Calculated properties

- Re₄TcC₃ in P6̄m2, ion: C, by: vacancy, directions: 1: a learned potential (on structures that it relaxed and DFT didn't) C vacancy migration barrier along the lowest-energy path (machine-learning potential) 2.19 eV